DFT results

TaPbSe₂ in P6̄m2 was studied in r2SCAN (remark: doubtful), where its near-Fermi-level density of states (DOS, window half-width ≈ 0.4 eV) equals 0.366 states/eV per atom.